We ran r²SCAN+rVV10//rev-vdW-DF2 on Cu(hfac)(cod) adsorbed on Al/Cu-terminated θ-CuAl2(101) (cod: 1,5-cyclooctadiene, hfac: hexafluoroacetylacetonate) (remark: the same calculation in rev-vdW-DF2 missed its lab check on binding energies) and found that its ΔG_ads (harmonic approximation, 200 °C, 10 Pa) is -1.36 eV, its ΔG_ads (harmonic approximation, 300 °C, 10 Pa) is -1.05 eV and its ΔG_ads (harmonic approximation, 400 °C, 10 Pa) is -0.74 eV.

When Ni(acac)2 adsorbed on Al-terminated Ni2Al3(10-11) (acac: acetylacetonate) is calculated with rev-vdW-DF2 (remark: this method missed its lab check on binding energies), the ΔG_ads (harmonic approximation, 200 °C, 10 Pa) is -4.06 eV, the ΔG_ads (harmonic approximation, 300 °C, 10 Pa) is -3.75 eV and the ΔG_ads (harmonic approximation, 400 °C, 10 Pa) is -3.44 eV.